DFT results

When an In atom (bonded to 5 O at 2.00 to 2.25 Å) in amorphous indium gallium zinc oxide with an atomic ratio of In:Ga:Zn = 4:1:1 (pristine, quenched model 3) is calculated with LAK on r2SCAN geometries (remark: such values missed their lab check, which had only other elements; a learned potential made the glass; the sign means little, as η is near 1), the C_Q (e²qQ/h) of ¹¹⁵In is -157 MHz.

When LaIrIn5 in P4/mmm (cell and coordinates from the r²SCAN meta-GGA) is calculated with PBEsol + Boltzmann transport with a constant relaxation time (remark: the same calculation in r2SCAN missed its lab check on Hall coefficients for a constant mean free path), the low-field ordinary Hall constant at 295 K for a field applied along the a direction (positive if hole-like) is 0.831 ×10⁻¹⁰ m³/C, the RH (ordinary, B → 0, B ∥ c, T = 295 K, negative if electron-like) is -4.23 ×10⁻¹⁰ m³/C and the ordinary Hall coefficient R0 in the weak-field limit at 295 K, averaged over directions (negative for electron-like carriers) is -0.857 ×10⁻¹⁰ m³/C.

We ran PBEsol on a Co-on-Ga substitution in cubic gallium phosphide (charge state -1, 3 unpaired electrons) (remark: its small supercell probably lowers the symmetry) and found that its Co–P distance to the 4 nearest P neighbors is 2.23 Å and its Co–P bond-stretching force constant (4 nearest P neighbours) is 6.5 eV/Å².

When MoO2Cl* on Si-terminated Mo3Si(110) is calculated with RPBE//rev-vdW-DF2 (remark: the same calculation in rev-vdW-DF2 missed its lab check), the adsorption energy (negative values indicate binding) is -2.93 eV and the formation energy ΔEf with respect to solid molybdenum and gaseous HCl, H2O and H2 is -1.63 eV.

When RuF3 on the (0001) surface of ruthenium is calculated with RPBE//rev-vdW-DF2 (remark: the same calculation in rev-vdW-DF2 missed its lab check on binding energies; some starts fell apart, so it may be short-lived), the free energy of adsorption with harmonic vibrational contributions at 200 °C and 10 Pa is -1.68 eV, the free energy of adsorption with harmonic vibrational contributions at 300 °C and 10 Pa is -1.38 eV and the free energy of adsorption with harmonic vibrational contributions at 400 °C and 10 Pa is -1.08 eV.

We ran LC-ωPBE-D3(BJ)/SMD//B3LYP-D4 on the reaction of H3PO4 with B(OH)2–OB(OH)2 (model compound for B2O3) that cleaves the B–O linkage in aqueous solution (3 added explicit waters, c(etchant) = 1 mol/L, along the associative path) (remark: this method missed its lab check) and found that its activation free energy at 25 °C (largest rise from the reactants or any earlier minimum) is 49.2 kJ mol⁻¹ and its log10 of the Eyring rate constant per bond (s⁻¹) at 25 °C and 1 M etchant is 4.2.

When COS/α-Al2O3(0001) (clean surface) (non-dissociative adsorption, θ = 0.73 nm⁻²) is calculated with r2SCAN+rVV10, the shortest adsorbate–surface S–Al distance is 2.29 Å, the shortest adsorbate–surface O–Al distance is 1.95 Å, the shortest adsorbate–surface C–O distance is 1.37 Å, the largest change in S–C bond distance upon adsorption is 0.164 Å and the largest change in C–O bond distance upon adsorption is 0.082 Å.

We ran r2SCAN on an In atom (bonded to 5 O; 2.53 Å from the defect) at an O vacancy (charge 0; the missing O was bonded to 1 In, 1 Ga and 1 Zn; nearest metals Zn at 1.6 Å, Ga at 1.8 Å, In at 2.5 Å, Zn at 2.6 Å and In at 3.1 Å) in InGaZnO4 (amorphous, low density, 5.24 g/cm³) (remark: not checked against measurements; a learned potential made the glass; with the core hole its sign may differ) and found that its initial-state In 1s core-level binding energy shift relative to the In average in the defect-free film is 0.38 eV and its initial-state ΔBE(In 1s) vs. the same atom without the defect is -0.20 eV.